formula & symmetry & method & N(E) within ~0.4 eV of EF [states/eV per atom] & spin polarisation in the vicinity of the Fermi level [%] & maximum local spin moment [μB] \\
\hline
Fe5PtNi4 & Pmmm & PBEsol & 0.768 & -47.19 & 2.796 \\